Within HISS, CeRh₂Ge₂ (space group I4/mmm) is found to have a computed band gap of 0.00 eV.

The (110) facet of Ba₄P₂O (space group Cmce) (thickness t = 6.5 Å) was studied in vdW-DF-C09, where its computed band gap equals 1.21 eV.

Within hybrid DFT (HSE06), rock-salt lead polonide is found to have a computed band gap of 0.66 eV.

Within HSE12, the (100) facet of Ti₂Ni₂CuAl₅ (space group P4/mbm) (thickness t = 4.3 Å) is found to have a computed band gap of 0.00 eV.

Within HSE03+SOC, a (110) film of MgYPt2 (about 7 Å thick, with In for the outermost Mg) is found to have a computed band gap of 0.00 eV.

Within hybrid DFT (HSE06), the (11-20) facet of potassium hexafluoroiridate(V) (KIrF₆) (space group R-3m) (thickness t = 3.8 Å) is found to have a computed band gap of 1.95 eV.

Within SG4, SrAu₂ZnSn (space group I-4m2) is found to have a computed band gap of 0.00 eV.

CaScTaIr₂ (space group I-4m2) was studied in DFT (r2SCAN), where its computed band gap equals 0.00 eV.

Within hybrid DFT (HSE06), V₅Ru₆Zn (space group Cmmm) is found to have a computed band gap of 0.00 eV.

The (100) facet of ruthenium dinitride (RuN₂) (space group Pnnm) (thickness t = 6.1 Å) was studied in hybrid DFT (HSE06), where its computed band gap equals 0.00 eV.

A sheet of Sr2CaI6 (space group C2/m) (2 layers) was studied in HISS, where its computed band gap equals 5.42 eV.

Within hybrid DFT (HSE06), a film with its surfaces parallel to the (11-20) planes of FrLuSe₂ (≈8-Å-thick layer, indices in the ordered crystal's lattice basis) is found to have a computed band gap of 2.81 eV.

Within PBEsol+D3, anhydrous magnesium sulfate (MgSO₄) (space group F-43m) is found to have a computed band gap of 5.50 eV.

A (100) film of PdAu (about 9 Å thick ({0001} on the underlying hexagonal axes)) was studied in hybrid DFT (HSE06), where its computed band gap equals 0.00 eV.

Within rev-vdW-DF2, HfTa3WC5 (space group I4mm) is found to have a computed band gap of 0.00 eV.

The (010) facet of Zr₆C₅O (space group C2/m) (thickness t = 4.9 Å) was studied in hybrid DFT (HSE06), where its computed band gap equals 0.00 eV.

SrAuP (space group P-6m2) was studied in r2SCAN+rVV10, where its computed band gap equals 0.00 eV.

Within r2SCAN+SOC, V₂CuGa (space group P2₁/m) is found to have a computed band gap of 0.00 eV.

The (11-20) facet of YGaN₂ (space group P3m1) (thickness t = 5.3 Å) was studied in rVV10, where its computed band gap equals 0.93 eV.

Within HISS, the (010) facet of SrSbS₂I (space group P2₁/m) (thickness t = 10.5 Å) is found to have a computed band gap of 2.86 eV.

A (111) film of CmPd3 (about 7 Å thick) was studied in HISS (remark: not the ground state), where its computed band gap equals 0.00 eV.

The (010) surface of RuCrP2 (space group Pmc21) (12.2 Å film) was studied in DFT (PBEsol), where its computed band gap equals 0.00 eV.

The (10-11) facet of V₃Ru₂Ga₂ (space group R-3m) (thickness t = 7.2 Å) was studied in DFT (PBEsol), where its computed band gap equals 0.00 eV.

The (010) facet of Ba₃Pd₂Cu₂ (space group C2/m) (thickness t = 8.7 Å) was studied in HISS, where its computed band gap equals 0.00 eV.

Within r2SCAN+SOC, Cu₄Ge (space group I4/m) is found to have a computed band gap of 0.00 eV.

Zn2Si2P3Sb (space group C2) was studied in optPBE-vdW, where its computed band gap equals 1.00 eV.

The (010) facet of BaPtBi₃ (space group Pmn2₁) (thickness t = 13.1 Å) was studied in hybrid DFT (HSE06), where its computed band gap equals 0.00 eV.

V5S8 (space group C2/m) was studied in hybrid DFT (HSE06), where its computed band gap equals 0.79 eV.

VAlO3 (space group P21/m) was studied in HISS (remark: not the ground state), where its computed band gap equals 4.36 eV.

SrCaGe4O10 (space group P1) was studied in hybrid DFT (HSE06), where its computed band gap equals 4.41 eV.

Within optPBE-vdW, ordered Sc₄Pt₂CuZn₀.₅Cd₀.₅ (space group P2/m) is found to have a computed band gap of 0.00 eV.

Within r2SCAN+D3(BJ), a free-standing 2D crystal of Ge₂PtS₂Te₂ (space group C2/m) (thickness 1 layer) is found to have a computed band gap of 1.19 eV.